Simulation summary

compound & system & functional & remark & result \\
\hline
a free-standing (100) film of 6 cation layers cut from cubic (Fm-3m) HfO2 & bare, held to its symmetry & r²SCAN on r²SCAN+rVV10 geometries & not checked against measurements; keeps its phase only while its symmetry is held & surface energy (mean of both faces) 2.68 J m⁻²; energy with respect to the bulk monoclinic (P21/c) phase 941.4 meV per cation; absolute electrostatic potential energy difference between the vacuum regions on either side of the slab 0.00 eV \\
vacuum-separated ZrO$_{2}$ ($\bar{1}$01) slab containing 8 cation layers and constructed from the monoclinic structure (space group P21/c) & bare & HSE06 on r²SCAN+rVV10 geometries & not checked against measurements & surface energy (mean of both faces) 1.37 J m⁻²; energy with respect to the bulk monoclinic (P21/c) phase 377.2 meV per cation; absolute electrostatic potential energy difference between the vacuum regions on either side of the slab 0.00 eV \\
unsupported 8-cation-layer Hf$_{0.5}$Zr$_{0.5}$O$_{2}$ (100) slab cleaved from the tetragonal P42/nmc phase & indexed on a 3.6 × 3.6 × 5.2 Å cell, Hf and Zr in alternate planes, 2×1 cell, bare & r²SCAN+rVV10 & not checked against measurements; it may have no barrier to the lower form; only metastable & surface energy (mean of both faces) 1.96 J m⁻²; energy with respect to the bulk monoclinic (P21/c) phase 661.7 meV per cation; excess energy over the most stable geometry identified for the same slab 103 meV per cation; absolute electrostatic potential energy difference between the vacuum regions on either side of the slab 1.50 eV \\